{"formula": "Sc4CSb2N", "sg": "No. 164", "xc": "r2SCAN", "net magnetization [Bohr magnetons per atom]": 0.00}